According to r2SCAN+rVV10, a ferroelectric Pca2_1 Hf$_{0.5}$Zr$_{0.5}$O$_2$(001) film sandwiched between O-terminated IrO$_2$(100) electrodes under short-circuit conditions (8 cation planes thick, ordered alloy, rutile IrO2 strained to fit the film, abrupt single-domain model, polarization counted from cubic fluorite, with 1 O removed for each outermost cation at its top interface, polarized toward the top interface, at the interface that the polarization points away from) (remark: not checked against measurements; some inner layers became tetragonal or distorted; an electrode reconstructed; the film reconstructed here) has a number of contacts from film O to electrode Ir, normalized by interface area of 7.6 per nm², a minimum O(film)–Ir(electrode) interatomic distance d$_{min}$ of 1.88 Å, an average contact length d$_{avg}$ from oxygen in the film to iridium in the electrode of 1.96 Å, a number of contacts from film Zr to electrode O, normalized by interface area of 5.0 per nm², a minimum Zr(film)–O(electrode) interatomic distance d$_{min}$ of 2.12 Å and an average contact length d$_{avg}$ from zirconium in the film to oxygen in the electrode of 2.36 Å.